Task: estimate the HSE06@PBE result for CdSO3 (P21/m).
Answer: calculated smallest direct gap 4.950 eV